[PBE] RbLaZnO3 (Imm2, no. 44), pressurized to 2 GPa: computed band gap = 1.37 eV
[HSE06@PBE] Al2PSb (P3m1, no. 156), [11-20] axis strained by -3%, remaining dimensions unchanged: computed band gap = 0.83 eV